| Formula | System | Theory | Remark | Ionization energy (IE) from the bulk VBM at the face with positive polarization charge [eV] | E_vac − E_VBM(bulk) at the negative polar surface [eV] |
|---|---|---|---|---|---|
| substrate-free Hf₀.₅Zr₀.₅O₂ film with a thickness of 6 cation layers, cut parallel to the (100) plane of the polar Pca21 crystal | polar axis along c, alternating Hf and Zr planes, 2 HCl adsorbed per 26 Å² surface cell on each side | one-shot HSE06 on r2SCAN+rVV10 orbitals and geometries | this method missed its lab check; sensitive to the arrangement of H; the k-mesh can miss a band edge | 9.44 | 9.68 |